DFT results

NiCl2(10-14), reaction Ni* + THF(g) → Ni(THF)* at a top Ni atom (originally bonded to 5 Cl), 1.44 nm² cell by HSE06-D3(BJ)//r2SCAN+rVV10 (remark: not checked against measurements) => ΔE$_{rxn}$ for the ligand-uptake step -1.00 eV
fluorinated α-Al2O3(0001), with 15.3 F per nm², reaction Al(acac)2* + F* + Sn(acac)2(g) → Al(acac)3* + SnF(acac)(g) at a top Al atom (originally bonded to 3 O and 3 F), 1.37 nm² cell by HSE06-D3(BJ)//r2SCAN+rVV10 (remark: not checked against measurements; a state may be metastable) => ΔE$_{rxn}$ for the ligand-uptake step 0.46 eV
fluorinated β-Ga$_2$O$_3$(010) with 11.6 F/nm², reaction GaCl* + F* + SiCl4(g) → GaCl2* + SiFCl3(g) at a top Ga atom (originally bonded to 3 F and 2 O), A = 1.37 nm² per surface cell by r2SCAN+rVV10 (remark: not checked against measurements; a state may be metastable; the surface is metastable, as it has a lower form) => ΔE$_{rxn}$ for the ligand-uptake step -0.54 eV
amorphous HfO$_2$ surface with an F coverage of 6.7 nm⁻², reaction Hf* + F* + Al(CH3)3(g) → Hf(CH3)* + AlF(CH3)2(g) at a top Hf atom (originally bonded to 5 F and 1 O), A = 1.19 nm² per surface cell by HSE06-D3(BJ)//r2SCAN+rVV10 (remark: not checked against measurements; one patch of a glass that a learned potential made; the surface is metastable, as it has a lower form) => ΔE$_{rxn}$ for the ligand-uptake step 0.16 eV
LaCl$_3$(10$\bar{1}$0) slab, reaction La(OiPr)* + Cl* + iPrOH(g) → La(OiPr)2* + HCl(g) at a top La atom (originally bonded to 8 Cl), A = 1.96 nm² per surface cell by r2SCAN+rVV10 (remark: not checked against measurements) => ΔE$_{rxn}$ for the ligand-uptake step 0.45 eV
HfF$_4$(100) slab, reaction Hf(OCH3)3* + F* + Si(CH3)3(OCH3)(g) → Hf(OCH3)4* + SiF(CH3)3(g) at a top Hf atom (originally bonded to 6 F), A = 1.52 nm² per surface cell by ωB97M-V//r2SCAN+rVV10 (remark: not checked against measurements; a state may be metastable) => ΔE$_{rxn}$ for the ligand-uptake step 0.06 eV
fluorinated wurtzite ZnO(10-10), with 11.9 F per nm², reaction Zn* + NMe3(g) → Zn(NMe3)* at a top Zn atom (originally bonded to 4 F and 1 O), 1.34 nm² cell by ωB97M-V//r2SCAN+rVV10 (remark: not checked against measurements; a state may be metastable; the surface is metastable, as it has a lower form) => ΔE$_{rxn}$ for the ligand-uptake step -1.24 eV
InF$_3$(01$\bar{1}$2) slab, reaction In* + F* + C2H6(g) → In(C2H5)* + HF(g) at a top In atom (originally bonded to 6 F), A = 1.17 nm² per surface cell by r2SCAN+rVV10 (remark: not checked against measurements; a state may be metastable) => ΔE$_{rxn}$ for the ligand-uptake step 1.53 eV
($\bar{1}$11) surface of β-ZrF$_4$, reaction Zr(OCH3)* + F* + CH3OH(g) → Zr(OCH3)2* + HF(g) at a top Zr atom (originally bonded to 6 F), A = 1.80 nm² per surface cell by r2SCAN+rVV10 (remark: not checked against measurements) => ΔE$_{rxn}$ for the ligand-uptake step 0.29 eV
(11$\bar{2}$0) face of alpha-AlF$_3$, reaction Al(hfac)2* + F* + Hhfac(g) → Al(hfac)3* + HF(g) at a top Al atom (originally bonded to 5 F), A = 1.39 nm² per surface cell by ωB97M-V//r2SCAN+rVV10 (remark: not checked against measurements; a state may be metastable) => ΔE$_{rxn}$ for the ligand-uptake step 0.97 eV
LaF3(0001), reaction La* + F* + CH3OH(g) → La(OCH3)* + HF(g) at a top La atom (originally bonded to 9 F), 1.33 nm² cell by RPBE//r2SCAN+rVV10 (remark: not checked against measurements) => ΔE$_{rxn}$ for the ligand-uptake step 0.79 eV
fluorinated anatase TiO2(101), with 10.3 F per nm², reaction Ti(CH3)3* + F* + CH4(g) → Ti(CH3)4* + HF(g) at a top Ti atom (originally bonded to 4 O and 2 F), 1.16 nm² cell by HSE06-D3(BJ)//r2SCAN+rVV10 (remark: not checked against measurements; a state may be metastable) => ΔE$_{rxn}$ for the ligand-uptake step 2.40 eV
YF$_3$(010) slab, reaction Y(CH3)* + F* + CH4(g) → Y(CH3)2* + HF(g) at a top Y atom (originally bonded to 8 F), A = 1.66 nm² per surface cell by r2SCAN+rVV10 (remark: not checked against measurements) => ΔE$_{rxn}$ for the ligand-uptake step 3.02 eV
GaF$_3$(01$\bar{1}$2) surface with one added formula unit of GaF$_3$, reaction Ga(CH3)2* + F* + Al(CH3)3(g) → Ga(CH3)3* + AlF(CH3)2(g) at the added Ga atom (originally bonded to 6 F), A = 2.01 nm² per surface cell by RPBE//r2SCAN+rVV10 (remark: not checked against measurements; a state may be metastable) => ΔE$_{rxn}$ for the ligand-uptake step -0.13 eV
clean m-ZrO$_2$($\bar{1}$11), reaction Zr(HCOO)3* + HCOOH(g) → Zr(HCOO)4* + H* (on O) at a top Zr atom (originally bonded to 6 O), A = 1.33 nm² per surface cell by rev-vdW-DF2//r2SCAN+rVV10 (remark: not checked against measurements; a state may be metastable) => ΔE$_{rxn}$ for the ligand-uptake step -0.94 eV
SnF$_4$(001) slab, reaction SnCl3* + F* + HCl(g) → SnCl4* + HF(g) at a top Sn atom (originally bonded to 6 F), A = 1.65 nm² per surface cell by HSE06-D3(BJ)//r2SCAN+rVV10 (remark: not checked against measurements; a state may be metastable) => ΔE$_{rxn}$ for the ligand-uptake step 0.20 eV
ZnF2(110), reaction ZnI* + F* + SiI4(g) → ZnI2* + SiFI3(g) at a top Zn atom (originally bonded to 5 F), 1.65 nm² cell by RPBE//r2SCAN+rVV10 (remark: not checked against measurements; a state may be metastable) => ΔE$_{rxn}$ for the ligand-uptake step -0.17 eV
bare MgO(100), reaction Mg* + Hacnac(g) → Mg(acnac)* + H* (on O) (acnac = 4-iminopent-2-en-2-olate) at a top Mg atom (originally bonded to 5 O), 1.41 nm² cell by HSE06-D3(BJ)//r2SCAN+rVV10 (remark: not checked against measurements) => ΔE$_{rxn}$ for the ligand-uptake step -1.16 eV
bare (111) facet of bixbyite-structured In$_2$O$_3$, reaction In* + Hacac(g) → In(acac)* + H* (on O) at a top In atom (originally bonded to 5 O), A = 1.78 nm² per surface cell by RPBE//r2SCAN+rVV10 (remark: not checked against measurements; a state may be metastable) => ΔE$_{rxn}$ for the ligand-uptake step -0.54 eV
Mo(110) with an adatom, reaction Mo(HCOO)* + HCOOH(g) → Mo(HCOO)2* + 0.5 H2(g) at the added Mo atom (originally bonded to 4 Mo), 1.75 nm² cell by rev-vdW-DF2//r2SCAN+rVV10 (remark: not checked against measurements; a state may be metastable) => ΔE$_{rxn}$ for the ligand-uptake step -2.38 eV
HfF$_4$(100) surface with one added formula unit of HfF$_4$, reaction Hf* + NH3(g) → Hf(NH3)* at the added Hf atom (originally bonded to 6 F), A = 1.52 nm² per surface cell by ωB97M-V//r2SCAN+rVV10 (remark: not checked against measurements) => ΔE$_{rxn}$ for the ligand-uptake step -1.67 eV
ScF3(100) at its fivefold site, reaction Sc(NH3)* + NH3(g) → Sc(NH3)2* at a top Sc atom (originally bonded to 5 F), 1.62 nm² cell by rev-vdW-DF2//r2SCAN+rVV10 (remark: not checked against measurements; a state may be metastable) => ΔE$_{rxn}$ for the ligand-uptake step -0.42 eV
amorphous SiO$_2$ surface with an F coverage of 4.1 nm⁻², reaction Si* + F* + Al(CH3)3(g) → Si(CH3)* + AlF(CH3)2(g) at a top Si atom (originally bonded to 3 O and 1 F), A = 1.45 nm² per surface cell by HSE06-D3(BJ)//r2SCAN+rVV10 (remark: not checked against measurements; one patch of a glass that a learned potential made) => ΔE$_{rxn}$ for the ligand-uptake step -0.72 eV
LiF(100) slab, reaction Li* + F* + HNMe2(g) → Li(NMe2)* + HF(g) at a top Li atom (originally bonded to 5 F), A = 1.18 nm² per surface cell by ωB97M-V//r2SCAN+rVV10 (remark: not checked against measurements) => ΔE$_{rxn}$ for the ligand-uptake step 2.94 eV